Simulation summary

1. bare Ru(0001) surface, reaction Hf(NEtMe)4 → C12H31HfN4* + H* (by C-H scission; Hf(NEtMe)4 = tetrakis(ethylmethylamido)hafnium) at a full inhibitor layer of aniline (bound by aniline → C6H6N* + ½ H2; 1.9 per nm²), less one molecule per cell,, supercell area of 1.57 nm²: r2SCAN+rVV10 reacting C–H bond distance at the saddle point 1.53 Å, reacting H–Ru bond distance at the saddle point 1.61 Å, reacting C–Ru bond distance at the saddle point 2.27 Å
2. bare W(110) surface, reaction Hf(NMe2)4 → C8H23HfN4* + H* (by C-H scission; Hf(NMe2)4 = tetrakis(dimethylamido)hafnium) at a full inhibitor layer of p-toluidine (bound by toluidine → C7H8N* + ½ H2; 2.0 per nm²), less one molecule per cell,, supercell area of 1.48 nm²: r2SCAN+rVV10 reacting C–H bond distance at the saddle point 1.44 Å, reacting H–W bond distance at the saddle point 1.83 Å, reacting C–W bond distance at the saddle point 2.38 Å